Computed values

* AlAs(110) surface without adsorbates, reaction In(CH3)3(g) → In(CH3)2* + CH3* (dissociative adsorption; In(CH3)2 goes to the As atom and CH3 to the Al atom) at two bonded surface atoms (bare Al and bare As), surface cell area 1.36 nm²: r2SCAN+rVV10 d_In-As (new bond, final state) 2.64 Å, d_C-Al (new bond, final state) 1.96 Å